compound; symmetry; system; method; result
cerium iridium iodide (CeIrI); P-3m1, trigonal; 193Ir nuclear gamma resonance (NGR) spectrum; r2SCAN+rVV10; "quadrupole splitting ΔE_Q of Ir 2.04 mm/s; EFG V_zz (Ir) 13.2 ×10²¹ V/m²; asymmetry parameter of the electric field gradient at Ir 0.00"
manganese gold nitride (Mn7AuN2); P4/mmm, tetragonal; 197Au nuclear gamma resonance (NGR) spectrum; r2SCAN; "quadrupole splitting ΔE_Q of Au -0.01 mm/s; EFG V_zz (Au) -0.088 ×10²¹ V/m²; asymmetry parameter of the electric field gradient at Au 0.00"